DFT results

Within r2SCAN+rVV10, W3S2Se2Te2 (space group P3m1, trigonal) is found to have an electron effective mass of 0.59 m0.
Within rev-vdW-DF2, NbOBrI2 (space group C2/m, monoclinic) is found to have an average volume per atom of 29.1 Å^3/atom.
Within LDA, Mn2Hg2STe3 (space group R3m, rhombohedral) (remark: not the ground state) is found to have a net magnetic moment μ of 1.23 Bohr magnetons per atom.
Within r2SCAN, Sr2CaGa2P4 (space group P1) is found to have an electron effective mass of 0.43 m0.
zinc telluride (space group P6422, hexagonal) (-2.4% isotropic strain within the (11-20) plane) was studied in GW (G₀W₀@r2SCAN), where its theoretical band gap equals 1.36 eV. Measurements on unstrained ZnTe (sphalerite, F-43m) find a band gap of 2.25 eV (at Γ).
Within r2SCAN, half-Heusler ErNiSb (+1% isotropic strain within the (110) plane) is found to have a net magnetic moment μ of 1.00 Bohr magnetons per atom.
Within PBEsol, BaIn6Sn2 (space group P4/mmm, tetragonal) is found to have an elastic stiffness c11 of 37.73 GPa, an elastic stiffness c12 of 42.91 GPa, an elastic stiffness c13 of 35.71 GPa, an elastic stiffness c33 of 60.72 GPa and an elastic stiffness c44 of 11.65 GPa.
La2Pd4Pt2In (space group C2/m, monoclinic) was studied in PBEsol, where its average volume per atom equals 19.4 Å^3/atom.
Within PET-OMat-S (machine-learned potential), Nb5Mn (space group P4/mmm, tetragonal) ([100] axis strained by +2%, remaining dimensions unchanged) is found to have an E_strained − E_unstrained of 5.706 meV atom⁻¹ and a tension-positive uniaxial stress of 5.257 GPa.
ZrTaCoSi2 (space group I-4m2) was studied in HSE06, where its electronic density of states near the Fermi level (within about 0.2 eV) equals 0.306 states/eV per atom, its electron spin polarization in an energy window around EF equals 11.68 % and its maximum atom-resolved spin moment equals 1.860 μ_B.
CoIrSi (space group P63/mmc, hexagonal) was studied in r2SCAN, where its average volume per atom equals 11.9 Å^3/atom.
CoV2Si2 (space group P4/mbm, tetragonal) was studied in PBEsol+SOC, where its electronic density of states near the Fermi level (within about 0.2 eV) equals 0.857 states/eV per atom, its maximum atom-resolved spin moment equals 0.497 μ_B and its maximum absolute m_orb over all atomic sites equals 0.004 μ_B.
Within LDA, zinc(II) oxide (space group P3m1, trigonal) is found to have an electron effective mass of 0.13 m0. In experiments on ZnO (hexagonal (C6v), P63mc), the electron mass is 0.28 m_e (single crystal).
Sr2GeO2Te2 (space group C2/m) (at 1.5 GPa) was studied in PBEsol, where its average volume per atom equals 21.9 Å^3/atom.
Within MACE-MPA-0 (machine-learned potential), MnPtCoSn (space group F-43m) (remark: doubtful: the cell is unstable against strain in DFT) is found to have an elastic stiffness c11 of 165.1 GPa, an elastic stiffness c12 of 176.4 GPa and an elastic stiffness c44 of 87.29 GPa.
Within SG4, RaPtCl6 (space group R-3m, rhombohedral) (+0.75% isotropic strain within the (0001) plane) is found to have a photon energy at which the absorption coefficient reaches 10 μm⁻¹ of 2.405 eV, an optical reflectance for 589 nm light of 21.41 %, an index of refraction at 589 nm of 2.714, a 589 nm extinction coefficient of 0.137, an index of refraction at 193 nm of 1.787 and a 193 nm extinction coefficient of 0.325.